First-principles data

With HSE06 + SOC, we obtain for In0.9375Ga0.0625P/In0.8125Al0.1875P on InP(001) a conduction band offset Ec(second layer) − Ec(first layer) of 0.251 eV, a valence band offset Ev(first layer) − Ev(second layer) of 0.059 eV, a computed Eg(first layer) of 1.365 eV and a computed Eg(second layer) of 1.676 eV.

Calculations on the LaSc0.75Ga0.25O3/SrTiO3 interface, pseudomorphic on SrTiO3(001) with a dielectric-dependent hybrid + SOC (remark: this method failed a lab check: barrier for electrons) yield a conduction band offset Ec(second layer) − Ec(first layer) of -2.764 eV.

With HSE06 + SOC, we obtain for the Zn0.6875Hg0.3125Se/InP interface, pseudomorphic on InP(110) (remark: this method failed a lab check: barrier for electrons) a conduction band offset Ec(second layer) − Ec(first layer) of 0.326 eV.

With HSE06 + SOC, we obtain for the Ga0.1875In0.8125Sb/CdTe interface, pseudomorphic on InSb(110) (remark: a layer has next to no gap; this method failed a lab check: barrier for electrons) a conduction band offset Ec(second layer) − Ec(first layer) of 0.592 eV.

With HSE06 + SOC, we obtain for the Al0.6875In0.3125P/Al0.8125In0.1875P interface, pseudomorphic on GaP(001) a conduction band offset Ec(second layer) − Ec(first layer) of -0.048 eV, a valence band offset Ev(first layer) − Ev(second layer) of 0.137 eV, a computed Eg(first layer) of 1.983 eV and a computed Eg(second layer) of 2.072 eV.

With HSE06 + SOC, we obtain for the Al0.125Ga0.875As0.8125P0.1875/AlP0.1875As0.8125 interface, pseudomorphic on GaAs(001) a conduction band offset Ec(second layer) − Ec(first layer) of -0.156 eV, a valence band offset Ev(first layer) − Ev(second layer) of 0.519 eV, a computed Eg(first layer) of 1.596 eV and a computed Eg(second layer) of 1.959 eV.

With HSE06 + SOC, we obtain for the Zn0.4375Cd0.5625S0.5625Te0.4375/GaAs0.4375P0.1875Sb0.375 interface, pseudomorphic on InP(110) (remark: this method failed a lab check: barrier for electrons) a conduction band offset Ec(second layer) − Ec(first layer) of -0.029 eV.

Calculations on InAs0.75P0.25/InAs on InAs(001) with HSE06 + SOC yield a conduction band offset Ec(second layer) − Ec(first layer) of -0.113 eV, a valence band offset Ev(first layer) − Ev(second layer) of -0.058 eV, a computed Eg(first layer) of 0.471 eV and a computed Eg(second layer) of 0.300 eV.

Calculations on AlSb/Al0.75Ga0.25Sb on GaSb(001) with HSE06 + SOC yield a conduction band offset Ec(second layer) − Ec(first layer) of 0.011 eV, a valence band offset Ev(first layer) − Ev(second layer) of -0.116 eV, a computed Eg(first layer) of 1.456 eV and a computed Eg(second layer) of 1.350 eV.

Calculations on the In0.5Ga0.5As0.8125P0.1875/Ga0.5In0.5As interface, pseudomorphic on InP(001) with HSE06 + SOC yield a conduction band offset Ec(second layer) − Ec(first layer) of -0.096 eV, a valence band offset Ev(first layer) − Ev(second layer) of -0.041 eV, a computed Eg(first layer) of 0.789 eV and a computed Eg(second layer) of 0.652 eV.

Calculations on AlSb/In0.625Al0.375As0.4375Sb0.5625 on GaSb(001) with HSE06 + SOC yield a conduction band offset Ec(second layer) − Ec(first layer) of -0.622 eV, a valence band offset Ev(first layer) − Ev(second layer) of -0.097 eV, a computed Eg(first layer) of 1.456 eV and a computed Eg(second layer) of 0.737 eV.

With HSE06 + SOC, we obtain for the InSb0.375As0.625/Ga0.5625Al0.4375Sb interface, pseudomorphic on GaAs0.125Sb0.875(001) (remark: a layer has next to no gap) a conduction band offset Ec(second layer) − Ec(first layer) of 1.101 eV, a valence band offset Ev(first layer) − Ev(second layer) of -0.021 eV, a computed Eg(first layer) of 0.021 eV and a computed Eg(second layer) of 1.101 eV.

With a dielectric-dependent hybrid + SOC, we obtain for the La0.5Y0.5Al0.5Sc0.5O3/Ba0.5Ca0.5Sn0.25Ge0.75O3 interface, pseudomorphic on La0.5Y0.5Al0.5Sc0.5O3(001) (remark: this method failed a lab check: barrier for electrons) a conduction band offset Ec(second layer) − Ec(first layer) of -4.023 eV.

Calculations on the Si/Ge0.6875Si0.3125 interface, pseudomorphic on Si(001) with HSE06 + SOC yield a conduction band offset Ec(second layer) − Ec(first layer) of 0.244 eV, a valence band offset Ev(first layer) − Ev(second layer) of -0.716 eV, a computed Eg(first layer) of 1.123 eV and a computed Eg(second layer) of 0.651 eV.

Calculations on the Ga0.125Al0.875As/Al0.125Ga0.875As0.9375P0.0625 interface, pseudomorphic on GaAs(001) with HSE06 + SOC yield a conduction band offset Ec(second layer) − Ec(first layer) of -0.057 eV, a valence band offset Ev(first layer) − Ev(second layer) of -0.417 eV, a computed Eg(first layer) of 1.965 eV and a computed Eg(second layer) of 1.491 eV.

Calculations on the β-In0.5Al1.5O3/β-Ga2O3 interface, pseudomorphic on β-In0.5Al1.5O3(010) with a dielectric-dependent hybrid + SOC yield a conduction band offset Ec(second layer) − Ec(first layer) of -0.811 eV, a computed Eg(first layer) of 6.116 eV and a computed Eg(second layer) of 5.055 eV.